| crystal | space group | system | theory | remark | result |
|---|---|---|---|---|---|
| monoclinic Ba$_{6}$Ag$_{5}$Ga | C2/m, monoclinic | neutral V$_\text{Ag}$ (site 3 of 3), 24-atom cell | GGA-PBEsol | - | density of states within about 0.4 eV of the Fermi level 0.812 states/eV per atom |
| monoclinic Zr$_{3}$CoSi$_{3}$ | C2/m, monoclinic | neutral V$_\text{Zr}$ (8-fold site), 42-atom cell | r²SCAN | - | density of states within about 0.4 eV of the Fermi level 0.533 states/eV per atom |
| hexagonal Cu$_{6}$ZnAl | P$\bar{6}$m2, hexagonal | - | BEEF-vdW | - | density of states within about 0.4 eV of the Fermi level 0.289 states/eV per atom |
| tetragonal YSc$_{4}$Pd$_{5}$ | P4/mmm, tetragonal | Au$_\text{Pd}$ (site 2 of 3), 1 in 20 | GGA-PBEsol | - | density of states within about 0.4 eV of the Fermi level 0.689 states/eV per atom |
| trigonal Sn$_{7}$Ge$_{4}$Si | P3m1, trigonal | neutral V$_\text{Ge}$ (site 3 of 4), 36-atom cell | HSE | - | density of states within about 0.4 eV of the Fermi level 0.185 states/eV per atom |
| orthorhombic BaMg$_{5}$Al$_{2}$ | Immm, orthorhombic | Zn$_\text{Al}$, 1 in 16 | r²SCAN | - | density of states within about 0.4 eV of the Fermi level 0.402 states/eV per atom |
| tetragonal Pt | I4/mmm, tetragonal | Au$_\text{Pt}$, 1 in 32 | r²SCAN+SOC | - | density of states within about 0.4 eV of the Fermi level 1.029 states/eV per atom |
| monoclinic VSn$_{3}$SSe$_{7}$ | Cm, monoclinic | - | r²SCAN+D3(BJ) | - | density of states within about 0.4 eV of the Fermi level 0.303 states/eV per atom; spin polarisation near the Fermi level 46.23 %; largest spin moment on one atom 1.331 μB |
| cubic Laves phase TaCr$_{2}$ | - | Ru$_\text{Cr}$, 1 in 16 | r²SCAN-L | - | density of states within about 0.4 eV of the Fermi level 1.119 states/eV per atom |
| cubic Hf$_{2}$AgS$_{4}$ | Fd$\bar{3}$m, cubic | - | r²SCAN+SOC | - | density of states within about 0.4 eV of the Fermi level 0.375 states/eV per atom |
| orthorhombic CsUCuSe$_{3}$ | Cmcm, orthorhombic | neutral Cu$_\text{U}$, 36-atom cell | HSE | - | density of states within about 0.4 eV of the Fermi level 0.032 states/eV per atom; spin polarisation near the Fermi level 82.89 %; net spin moment of the cell 7 μB; largest spin moment on one atom 1.894 μB |
| triclinic Y$_{2}$Mg$_{3}$SiGe | P$\bar{1}$, triclinic | - | r²SCAN | - | density of states within about 0.4 eV of the Fermi level 0.455 states/eV per atom; energy of mixing from Y2Mg3Si2 and Y2Mg3Ge2 in the C2/m structure 2.588 meV/atom |
| trigonal Mg$_{3}$TiZn$_{8}$ | P3m1, trigonal | - | MS1 | - | density of states within about 0.4 eV of the Fermi level 0.461 states/eV per atom |
| monoclinic CaCoGa$_{4}$ | P2$_{1}$/m, monoclinic | neutral Ca$_\text{i}$, 24-atom cell | HISS | - | density of states within about 0.4 eV of the Fermi level 0.281 states/eV per atom |
| triclinic YMgZn$_{11}$ | P1, triclinic | far pair | HSE | - | density of states within about 0.4 eV of the Fermi level 0.197 states/eV per atom |
| trigonal Pt$_{2}$NiCu$_{9}$ | P$\bar{3}$m1, trigonal | Fe$_\text{Pt}$, 1 in 6 | HSE | - | density of states within about 0.4 eV of the Fermi level 0.261 states/eV per atom; spin polarisation near the Fermi level -12.30 %; net spin moment of the cell 4.318 μB; largest spin moment on one atom 3.580 μB |
| rhombohedral ScSnO$_{2}$ | R$\bar{3}$m, rhombohedral | neutral V$_\text{Sn}$, 28-atom cell | GAM | - | density of states within about 0.4 eV of the Fermi level 0.101 states/eV per atom |
| rhombohedral Ca$_{2}$Ni$_{6}$GeC | R$\bar{3}$m, rhombohedral | Co$_\text{Ni}$, 1 in 24 | GGA-PBEsol | - | density of states within about 0.4 eV of the Fermi level 0.525 states/eV per atom |
| monoclinic Pt$_{2}$NiCu$_{3}$ | C2/m, monoclinic | Fe$_\text{Pt}$, 1 in 12 | r²SCAN | doubtful | density of states within about 0.4 eV of the Fermi level 0.647 states/eV per atom |
| tetragonal La$_{2}$Pd$_{3}$Zn$_{4}$Al | P$\bar{4}$m2, tetragonal | neutral La$_\text{Pd}$ (8-fold site), 30-atom cell | r²SCAN | - | density of states within about 0.4 eV of the Fermi level 0.545 states/eV per atom |
| tetragonal Ca$_{2}$CoSn$_{8}$ | P4/mmm, tetragonal | - | r²SCAN | - | density of states within about 0.4 eV of the Fermi level 0.414 states/eV per atom |
| hexagonal Zr$_{2}$BTe | P6$_{3}$/mmc, hexagonal | neutral V$_\text{B}$, 32-atom cell | HSE | - | density of states within about 0.4 eV of the Fermi level 0.339 states/eV per atom |
| tetragonal In$_{5}$Se$_{8}$ | I$\bar{4}$m2, tetragonal | - | optB88-vdW | doubtful: the cells may differ in a second way, such as a distortion that only some of them made, so their differences needn't come from the stated change | density of states within about 0.4 eV of the Fermi level 0.645 states/eV per atom |
| hexagonal LaCu$_{2}$Ga$_{3}$ | P6/mmm, hexagonal | neutral Cu$_\text{i}$, 36-atom cell | optPBE-vdW | - | density of states within about 0.4 eV of the Fermi level 0.341 states/eV per atom |
| tetragonal Pd$_{2}$Au | I4/mmm, tetragonal | Ga$_\text{Au}$, 1 in 9 | r²SCAN+SOC | - | density of states within about 0.4 eV of the Fermi level 1.002 states/eV per atom |
| tetragonal Ni$_{2}$B | I4/mcm, tetragonal | Te$_\text{B}$, 1 in 8 | DFT-LDA | - | density of states within about 0.4 eV of the Fermi level 0.606 states/eV per atom |
| tetragonal BaAuZn$_{2}$Ga | I4mm, tetragonal | Hf$_\text{Ba}$, 1 in 5 | HSE | - | density of states within about 0.4 eV of the Fermi level 0.385 states/eV per atom |
| MgZn2-type ScTc$_{2}$ | - | - | GGA-PBEsol | - | density of states within about 0.4 eV of the Fermi level 0.914 states/eV per atom |
| alpha′-Ag3In | Pm-3m | Ge substituting for Ag, 1 in 24 | GGA-PBEsol | - | density of states within about 0.4 eV of the Fermi level 0.299 states/eV per atom |
| rhombohedral Mn$_{3}$FeSi$_{4}$ | R3, rhombohedral | - | HSE | - | density of states within about 0.4 eV of the Fermi level 0.284 states/eV per atom; spin polarisation near the Fermi level -21.59 %; largest spin moment on one atom 2.985 μB |
| tetragonal Pt$_{2}$Ni$_{3}$Al$_{5}$ | P4/mmm, tetragonal | neutral Pt$_\text{Al}$ (site 3 of 3), 40-atom cell | r²SCAN+rVV10 | - | density of states within about 0.4 eV of the Fermi level 0.423 states/eV per atom |
| β-Mn-type Mo$_{3}$Al$_{2}$C | - | P$_\text{C}$, 1 in 4 | DFT-LDA | - | density of states within about 0.4 eV of the Fermi level 0.684 states/eV per atom |